Simulation summary

NiO (space group Fm-3m) (+1.6% (110) biaxial strain) was studied in MACE-MPA-0 (machine-learned potential) (remark: not the ground state), where its energy relative to the unstrained cell equals 6.128 meV/atom and its mean in-plane stress, positive in tension equals 6.399 GPa.